| crystal | symmetry | system | functional | remark | surface energy σ [J/m²] |
|---|---|---|---|---|---|
| Fe2Ir | Cmcm | (001) surface, 6.0 Å film | PBEsol | not the ground state; doubtful | 2.76 |
| Mo1 Nb1 Ti1 | P3m1, No. 156 | (11-20) face, 4.5 Å film | r2SCAN+D3(BJ)-ATM+SOC | doubtful: it includes the strain energy of another functional's geometry | 2.60 |